Calculated properties

* bare α-Al2O3(0001), I atom (bonded to Al of the surface) of reacted SiI4 (split into I3Si (on Al and O) and I (on Al)), coverage 0.73 per nm²: r2SCAN+rVV10 (remark: other products may be lower) adsorbate–substrate bond distance d(I–Al) 2.50 Å, perpendicular height above the outermost heavy atom of the adsorbate-free substrate 3.2 Å